Q: What does r2SCAN+rVV10 give for P-6m2 WN (10-10)/Fm-3m Rb2Te (111), lattice match 3 (remark: this method failed a lab check: work of separation)?
A: The work of separation is 0.340 J/m^2.

Task: estimate the r2SCAN+rVV10 result for Pm-3m Cu3Au (100)/Fm-3m LaS (100).
Answer: work of separation 1.74 J/m^2, d_min (film–substrate) 2.89 angstrom and contact potential V_c 2.83 eV

Q: What does r2SCAN+rVV10 give for P4/mmm MnIr (110)/R-3c Al2O3 (11-23) (remark: this method failed a lab check: work of separation)?
A: The work of separation is 2.38 J/m^2.

Task: estimate the r2SCAN+rVV10 result for P63/mcm Mn5Ge3 (0001)/P63/mmc InSe (0001) (remark: this method failed a lab check: work of separation).
Answer: work of separation 0.869 J/m^2

Q: What does r2SCAN+rVV10 give for P-3m1 MgCl2(0001) on Fm-3m SrF2(111), fit 2?
A: The work of separation is 0.182 J/m^2, the d_min (film–substrate) is 2.98 angstrom and the interfacial dipole energy is -0.201 eV.

Q: What does r2SCAN+rVV10 give for P63/mmc Tl (10-10)/P63mc GaN (11-20) (remark: this method failed a lab check: work of separation)?
A: The work of separation is 0.895 J/m^2.

Task: estimate the r2SCAN+rVV10 result for I-42m Cu2CdSnTe4(001) on Pm-3m SrTiO3(100).
Answer: work of separation 0.619 J/m^2, d_min (film–substrate) 1.92 angstrom and interfacial dipole energy 1.99 eV

Q: What does r2SCAN+rVV10 give for Fm-3m Na2S(110) on Fm-3m NaI(110)?
A: The work of separation is 0.643 J/m^2, the d_min (film–substrate) is 2.66 angstrom and the interfacial dipole energy is -0.0415 eV.

Task: estimate the r2SCAN+rVV10 result for Fm-3m K2Se (110)/Cc Ga2Se3 (010).
Answer: work of separation 0.822 J/m^2, d_min (film–substrate) 2.37 angstrom and interfacial dipole energy -1.77 eV

Q: What does r2SCAN+rVV10 give for P4/mmm NbIr (101)/Fm-3m ZrN (100)?
A: The work of separation is 2.58 J/m^2, the d_min (film–substrate) is 2.21 angstrom and the contact potential V_c is 2.10 eV.

Q: What does r2SCAN+rVV10 give for P63/mmc Co (0001)/Fm-3m Pt (111)?
A: The work of separation is 4.54 J/m^2, the d_min (film–substrate) is 2.44 angstrom and the contact potential V_c is -0.628 eV.

Q: What does r2SCAN+rVV10 give for P4/nmm ThOTe (001)/P42/mnm ZnF2 (100)?
A: The work of separation is 0.206 J/m^2, the d_min (film–substrate) is 3.00 angstrom and the interfacial dipole energy is -0.501 eV.

Task: estimate the r2SCAN+rVV10 result for Fm-3m SnTe (110)/F-43m InSb (110).
Answer: work of separation 0.717 J/m^2, d_min (film–substrate) 2.93 angstrom and interfacial dipole energy -0.0123 eV

Task: estimate the r2SCAN+rVV10 result for P21/m Ta2Se3 (10-1)/Fm-3m BaO (100) (remark: this method failed a lab check: work of separation).
Answer: work of separation 0.423 J/m^2

Q: What does r2SCAN+rVV10 give for P42/nmc ZrO2(001) on I4/mmm Ba3In2O6(001)?
A: The work of separation is 1.14 J/m^2, the d_min (film–substrate) is 1.90 angstrom and the interfacial dipole energy is 2.39 eV.

Task: estimate the r2SCAN+rVV10 result for P-43n Ag3PO4 (100)/Fm-3m Ar (100).
Answer: work of separation 0.176 J/m^2, d_min (film–substrate) 3.06 angstrom and interfacial dipole energy 0.429 eV

Q: What does r2SCAN+rVV10 give for Fm-3m TiN (100)/I4/mmm TiAl3 (001)?
A: The work of separation is 2.13 J/m^2, the d_min (film–substrate) is 2.05 angstrom and the contact potential V_c is -1.53 eV.

Task: estimate the r2SCAN+rVV10 result for P21/c Pb2O3(100) on Pbam PbZrO3(100), fit 3.
Answer: work of separation 0.658 J/m^2, d_min (film–substrate) 2.13 angstrom and interfacial dipole energy -0.306 eV

Q: What does r2SCAN+rVV10 give for Fm-3m SrS (100)/F-43m InAs (100)?
A: The work of separation is 0.712 J/m^2, the d_min (film–substrate) is 2.70 angstrom and the interfacial dipole energy is -1.43 eV.

Task: estimate the r2SCAN+rVV10 result for Pm-3m SrTiO3 (100)/I-42m Ag2ZnSnS4 (001).
Answer: work of separation 0.835 J/m^2, d_min (film–substrate) 2.50 angstrom and interfacial dipole energy 0.0295 eV

Task: estimate the r2SCAN+rVV10 result for Fm-3m BaTe (100)/R-3m RbDyO2 (10-14), lattice match 2.
Answer: work of separation 0.420 J/m^2, d_min (film–substrate) 2.52 angstrom and interfacial dipole energy 1.13 eV

Q: What does r2SCAN+rVV10 give for Fm-3m Na2Se (111)/R-3m Ba3P2O8 (0001)?
A: The work of separation is 0.510 J/m^2, the d_min (film–substrate) is 2.26 angstrom and the interfacial dipole energy is 1.19 eV.

Q: What does r2SCAN+rVV10 give for P63/mmc Ta2GaC(0001) on Fm-3m SrO(100) (remark: this method failed a lab check: work of separation)?
A: The work of separation is 1.09 J/m^2.

Task: estimate the r2SCAN+rVV10 result for Pna21 ZnCl2(010) on Immm CsS(101), fit 2.
Answer: work of separation 0.655 J/m^2, d_min (film–substrate) 2.25 angstrom and interfacial dipole energy 3.07 eV

Task: estimate the r2SCAN+rVV10 result for Cmcm ZrSi2 (010)/Fm-3m GeTe (100) (remark: this method failed a lab check: work of separation).
Answer: work of separation 1.84 J/m^2

Task: estimate the r2SCAN+rVV10 result for P-4m2 InGaAs2 (112) [zincblende (110)]/Fd-3m ZnGa2O4 (110).
Answer: work of separation 1.21 J/m^2, d_min (film–substrate) 1.95 angstrom and interfacial dipole energy -0.426 eV

Q: What does r2SCAN+rVV10 give for Fm-3m Ir (110)/R-3m B6P (01-12) (remark: this method failed a lab check: work of separation)?
A: The work of separation is 4.06 J/m^2.

Task: estimate the r2SCAN+rVV10 result for Pm-3m KMgF3 (110)/Cmc21 Sr2Nb2O7 (010).
Answer: work of separation 0.811 J/m^2, d_min (film–substrate) 2.39 angstrom and interfacial dipole energy -0.324 eV

Q: What does r2SCAN+rVV10 give for F-43m GaAs (111)B/R3m InSe (0001)?
A: The work of separation is 0.342 J/m^2, the d_min (film–substrate) is 2.53 angstrom and the interfacial dipole energy is 0.555 eV.

Q: What does r2SCAN+rVV10 give for Cr(110) on HfO2(001) (tetragonal zirconia structure) (remark: this method failed a lab check: a work of adhesion's change between two substrates)?
A: The work of separation is 2.17 J/m^2, the work of adhesion W_ad (at most 2γ_metal) is 2.17 J/m^2 and the wetting angle θ is 108 deg.

Q: What does r2SCAN+rVV10 give for Fm-3m Rh (111)/Pm-3m CuAu3 (111)?
A: The work of separation is 3.21 J/m^2, the d_min (film–substrate) is 2.54 angstrom and the contact potential V_c is 0.0223 eV.

Q: What does r2SCAN+rVV10 give for Fm-3m BaS (100)/F-43m ScAuSn (100)?
A: The work of separation is 1.08 J/m^2, the d_min (film–substrate) is 2.82 angstrom and the interfacial dipole energy is -2.23 eV.